When As3Se2 (space group C2/m) is calculated with rev-vdW-DF2, the DOS near E_F (about ±0.4 eV) is 0.407 states/eV per atom.
When barium iridium oxide (Ba3IrO6) (space group C2/m) is calculated with HSE, the average volume per atom is 16.7 A^3/atom.
We ran HSE on the (100) surface of BaAl2S4 (space group I422) (7.7 Å film) and found that its E_vac − E_VBM is 7.00 eV.
We ran HSE on the (010) surface of IrRh (space group Pmmn) (11.4 Å film) and found that its DOS near E_F (about ±0.2 eV) is 0.842 states/eV per atom.